crystal & case & method & remark & ΔE$_{vac}$ vs. the unmodified surface (referenced to the potential deep in the slab) [eV] \\
\hline
H-saturated 4H-SiC(000$\bar{1}$) (one H on each topmost C) after 6.1 H/nm² of adsorption & 0.98 nm² supercell & HSE06//r2SCAN+rVV10 & a rebuilt layer, which a real surface needn't reach; on the hexagonally stacked one of this polytype's two terraces; r2SCAN+rVV10 missed its lab check on level shifts & 0.41 \\
H-terminated Ge(100)-(2×1) (one H on each dimer atom) after adsorption of 1.6 O per nm² & 1.28 nm² supercell & r2SCAN+rVV10 & a rebuilt layer, which a real surface needn't reach; this method missed its lab check on level shifts & 0.06 \\
hydroxylated α-Al$_{2}$O$_{3}$(0001) at 15.3 bridging OH per 100 Å², after replacing 5.1 OH per 100 Å² by Br & 1.37 nm² supercell & RPBE//r2SCAN+rVV10 & a rebuilt layer, which a real surface needn't reach & 2.72 \\
α-quartz SiO2(10-10) with 7.6 vicinal silanols per nm², after adsorbing 0.8 HF per nm² & 1.31 nm² supercell & rev-vdW-DF2//r2SCAN+rVV10 & - & 0.00 \\
F-terminated Si(111) (one F per top Si atom) with 1.7 F per nm² additionally adsorbed & 1.15 nm² supercell & HSE06//r2SCAN+rVV10 & a rebuilt layer, which a real surface needn't reach; r2SCAN+rVV10 missed its lab check on level shifts & 0.00 \\